## Al4 Mg1 Y1 in P$\bar{3}$m1, no. 164, (10$\bar{1}$0) face, 4.8 Å thick film
r²SCAN results
average distance from each atom to its closest neighbor: 2.835 Å
film thickness t from the outermost nuclear positions: 3.398 Å
shortest interatomic distance d$_{min}$: 2.672 Å

## Sc2Pt2Ga3Al in Cm, (010) surface, 6.3 Å film
r²SCAN results
average distance from each atom to its closest neighbor: 2.587 Å
film thickness t from the outermost nuclear positions: 4.583 Å
shortest interatomic distance d$_{min}$: 2.496 Å

## In1 S2 Sc1 in P6$_3$/mmc, no. 194, (11$\bar{2}$0) face, 7.3 Å thick film
HSE results
average distance from each atom to its closest neighbor: 2.582 Å
film thickness t from the outermost nuclear positions: 6.538 Å
shortest interatomic distance d$_{min}$: 2.409 Å

## Ir2 Ru1 Y4 in R$\bar{3}$m, no. 166, (10$\bar{1}$1) face, 8.1 Å thick film
r²SCAN results
average distance from each atom to its closest neighbor: 2.766 Å
film thickness t from the outermost nuclear positions: 7.119 Å
shortest interatomic distance d$_{min}$: 2.668 Å

## CoNi2Cu in R-3m, (11-20) surface, 4.9 Å film
r²SCAN results
average distance from each atom to its closest neighbor: 2.383 Å
film thickness t from the outermost nuclear positions: 3.664 Å
shortest interatomic distance d$_{min}$: 2.353 Å

## Ge2 Ni3 Sr1 in P6$_3$/mmc, no. 194, (10$\bar{1}$0) face, 6.9 Å thick film
r²SCAN results
average distance from each atom to its closest neighbor: 2.450 Å
film thickness t from the outermost nuclear positions: 5.606 Å
shortest interatomic distance d$_{min}$: 2.237 Å

## Ag1 Cu1 Ni1 Sn1 in Ama2, no. 40, (100) face, 8.7 Å thick film
r²SCAN results
average distance from each atom to its closest neighbor: 2.605 Å
film thickness t from the outermost nuclear positions: 7.224 Å
shortest interatomic distance d$_{min}$: 2.534 Å

## Nb2 O8 Ta1 V1 in Imm2, no. 44, (010) face, 6.8 Å thick film
r²SCAN results
remark: not the ground state
average distance from each atom to its closest neighbor: 1.930 Å
film thickness t from the outermost nuclear positions: 6.280 Å
shortest interatomic distance d$_{min}$: 1.850 Å

## As1 Ge1 Sb1 Sr2 in P$\bar{1}$, no. 2, (010) face, 14.0 Å thick film
r²SCAN results
average distance from each atom to its closest neighbor: 2.754 Å
film thickness t from the outermost nuclear positions: 12.16 Å
shortest interatomic distance d$_{min}$: 2.417 Å

## Au5 Cu1, (100)-oriented film, ~10 Å thick, outermost Au replaced by Pd
GGA-PBEsol results
average distance from each atom to its closest neighbor: 2.680 Å
thickness d from the bottommost to the topmost atom: 7.718 Å
distance from a substituted site to the nearest host atom in the film: 2.618 Å

## Cu2 Ni1 Ti1, (010)-oriented film, about 8 Å thick, orientation given in the ordered crystal's axes, with silver in place of the outermost copper
GGA-PBEsol results
average distance from each atom to its closest neighbor: 2.425 Å
thickness d from the bottommost to the topmost atom: 6.492 Å
distance from a substituted site to the nearest host atom in the film: 2.570 Å

## Pb4 S4 Se1 Sn1 in Imm2, no. 44, (010) face, 5.9 Å thick film
HSE results
average distance from each atom to its closest neighbor: 2.659 Å
film thickness t from the outermost nuclear positions: 3.394 Å
shortest interatomic distance d$_{min}$: 2.551 Å

## In3 Pd2 Sc3 in P$\bar{6}$2m, no. 189, (10$\bar{1}$0) face, 19.2 Å thick film
r²SCAN results
average distance from each atom to its closest neighbor: 2.802 Å
film thickness t from the outermost nuclear positions: 17.81 Å
shortest interatomic distance d$_{min}$: 2.711 Å

## Cl4 O1 Os1 Tl1 in C2/m, no. 12, two-dimensional structure, 1 ML
r2SCAN+rVV10 results
average distance from each atom to its closest neighbor: 2.316 Å
thickness d from the bottommost to the topmost atom: 3.277 Å
a: 3.677 Å
b-axis lattice constant: 7.266 Å

## Cu2 Ge1 Mg1 Se4 in I$\bar{4}$2m, no. 121, (100) face, 5.7 Å thick film
HSE results
average distance from each atom to its closest neighbor: 2.371 Å
film thickness t from the outermost nuclear positions: 5.433 Å
shortest interatomic distance d$_{min}$: 2.350 Å

## Ge1 Si2 Ti2 V1 in Cmmm, no. 65, (010) face, 6.4 Å thick film
r²SCAN results
remark: doubtful
average distance from each atom to its closest neighbor: 2.564 Å
film thickness t from the outermost nuclear positions: 4.555 Å
shortest interatomic distance d$_{min}$: 2.528 Å